Calculated properties

Ba<sub>2</sub>AgZnN [P2<sub>1</sub>/m] | r²SCAN+rVV10 | single-crystal elastic constant C35 6.3 GPa
Lu5Ru2O12 [C2/m], (11-2) surface, ending in O over RuO4, from the bulk band edges | hybrid DFT (HSE06) | conduction band minimum below the vacuum level 4.69 eV
ordered Hg<sub>0.5</sub>Zn<sub>0.5</sub>S [Pnma] | r²SCAN+rVV10 | EFG V<sub>zz</sub> (Hg) 53.9 ×10²¹ V/m² | (V<sub>xx</sub> − V<sub>yy</sub>)/V<sub>zz</sub> at the Hg site 0.51 | magnitude of the Hg quadrupole coupling constant 505 MHz | maximum mercury nuclear quadrupole resonance (NQR) frequency 263 MHz
FeCoPd<sub>3</sub> [P2<sub>1</sub>/m] | r²SCAN + SOC | MAE/V 1.09 MJ/m³ | magnetic anisotropy energy (MAE) 0.23 meV per magnetic atom | magnetic anisotropy field H<sub>K</sub> 2.6 T | magnetic hardness parameter κ 1.12 | BH_max limit 217 kJ/m³
BiCuO<sub>2</sub> [P2<sub>1</sub>/m], substitutional lead on the bismuth site, in the growth that favours it most | r²SCAN+rVV10 with HSE06 band edges | E<sub>form</sub> (E<sub>F</sub> at midgap) 0.33 eV
tetragonal NbAs(001) deposited on hexagonal BN(0001) | r²SCAN+rVV10 | shortest interatomic distance across the interface 3.38 Å | interfacial dipole energy 0.35 eV
PbMgHgF6 [P-31c] | DFT (r2SCAN) | EFG V<sub>zz</sub> (Pb) 0.74 ×10²¹ V/m²
Ba<sub>2</sub>SrBN<sub>3</sub> [P4/mmm], positive charge carriers (holes) | HSE06 + SOC | maximum S²σ/τ at 300 K 32 ×10¹⁰ W/(m K² s) | maximum S²σ/τ at 600 K 82 ×10¹⁰ W/(m K² s) | maximum S²σ/τ at 900 K 110 ×10¹⁰ W/(m K² s)
FeNiGaAl [Pmmm] | r²SCAN + SOC | MAE/V 0.096 MJ/m³ | magnetic anisotropy energy (MAE) 0.029 meV per magnetic atom
Mo<sub>2</sub>FePt [P4/mmm] | DFT (r2SCAN) | T<sub>N</sub> 170 K | magnetic ordering temperature in the mean-field approximation 287 K | Curie–Weiss temperature -679 K | magnon bandwidth 113 meV
wurtz-kesterite Ag<sub>2</sub>FeSiS<sub>4</sub> | DFT (r2SCAN) | rms atomic displacement of silver per Cartesian direction at 298 K 0.167 Å | rms atomic displacement of iron per Cartesian direction at 298 K 0.116 Å | rms atomic displacement of silicon per Cartesian direction at 298 K 0.099 Å | rms atomic displacement of sulfur per Cartesian direction at 298 K 0.116 Å
Y<sub>3</sub>Ir<sub>2</sub>Al<sub>3</sub> [Pnma], 193Ir Mössbauer spectrum | DFT (r2SCAN) | ΔE<sub>Q</sub>(Ir) -2.30 mm/s | EFG V<sub>zz</sub> (Ir) -13.3 ×10²¹ V/m² | (V<sub>xx</sub> − V<sub>yy</sub>)/V<sub>zz</sub> at the Ir site 0.88